Simulation summary

Crystal & Space group & Theory & Remark & Highest Γ-point phonon frequency [1/cm] \\
\hline
Nb$_{8}$Fe & No. 69 & MEAM (force field) & without LO-TO splitting & 184 \\
Y$_{3}$IrO & No. 63 & PBEsol & without LO-TO splitting & 344 \\
RhAg$_{8}$ & No. 139 & PBEsol & without LO-TO splitting & 171 \\
SrAuP & No. 109 & PBEsol & without LO-TO splitting & 309 \\
Pd$_{2}$AuCu$_{2}$ & No. 12 & PBEsol & without LO-TO splitting & 219 \\
Pd$_{2}$NiSb$_{6}$ & No. 162 & PBEsol & without LO-TO splitting & 217 \\
La$_{3}$NPBi & No. 11 & PBEsol & without LO-TO splitting & 512 \\
BaIrSbO$_{6}$ & No. 149 & PBEsol & without LO-TO splitting & 664 \\
TiAuZn$_{2}$ & No. 216 & PBEsol & without LO-TO splitting & 219 \\
SrMg$_{2}$Cu$_{2}$Sn$_{2}$ & No. 166 & PBEsol & without LO-TO splitting & 252 \\
Sn5S6Se4 & C2/m & PET-OMat-S+D3(BJ) (machine-learned potential) & without LO-TO splitting & 314 \\
ScTiSnN & No. 186 & MACE-MPA-0 (machine-learned potential) & without LO-TO splitting & 405 \\
Zr$_{2}$TiAu & No. 123 & PBEsol & without LO-TO splitting & 246 \\
BaMgAsH & No. 129 & PBEsol & without LO-TO splitting & 808 \\
ZrTa$_{2}$Al$_{4}$ & No. 139 & EAM (force field) & without LO-TO splitting & 322 \\
Hf2Mo3Si4 & P21/c & PBEsol & without LO-TO splitting & 451 \\
Sc$_{6}$GeSe$_{2}$S$_{3}$ & No. 12 & PBEsol & without LO-TO splitting & 325 \\
Co$_{2}$Pt$_{2}$Cu$_{3}$ & No. 12 & EAM (force field) & without LO-TO splitting & 269 \\
Ti$_{3}$PN & No. 63 & PBEsol & without LO-TO splitting & 648 \\
Mg$_{5}$Ag$_{4}$Zn & No. 123 & PET-OMat-S (machine-learned potential) & without LO-TO splitting & 235 \\
Rh$_{4}$Pt & No. 87 & PET-OMat-S (machine-learned potential) & without LO-TO splitting & 195 \\
Sc$_{3}$InGaN$_{5}$ & No. 44 & PET-MAD-S 1.6 (machine-learned potential) & without LO-TO splitting & 659 \\
Hf3RhCu2 & P4/mmm & PET-OMAD-S (machine-learned potential) & without LO-TO splitting & 147 \\
Zr$_{3}$C$_{2}$O & No. 12 & PBEsol & without LO-TO splitting & 621 \\